{"formula": "C4Nb3Ta3", "sg": "Amm2", "xc": "mBEEF", "volume [Å^3/atom]": 11.8}
{"formula": "AlC2MoNb2", "sg": "P3m1", "xc": "GGA-PBEsol", "volume [Å^3/atom]": 12.9}